Computed values

| formula | system | theory | remark | solute trapping energy at the most stable trap site relative to an interstitial site in bulk Si, negative if trapped [eV] |
|---|---|---|---|---|
| interstitial Cu at the Σ7 (321)[-111] symmetric tilt grain boundary in diamond-cubic Si | charge +1, one solute atom per 1.66 nm² | DD-PBE0 | not checked against measurements; no finite-size charge correction | -0.47 |